At the r²SCAN level, GeTeZr2 (space group R3m) shows a theoretical density of 7.00 g cm⁻³, a signed distance to the hull of all other phases (positive above) of 23 meV per atom, a cohesive energy of the solid of 5.34 eV atom⁻¹ and a DOS at the Fermi level of 0.10 per eV per atom. At the r²SCAN level, BaCa2O3 (space group P-3m1) shows a theoretical density of 4.58 g cm⁻³, a signed distance to the hull of all other phases (positive above) of 88 meV per atom and a cohesive energy of the solid of 5.43 eV atom⁻¹.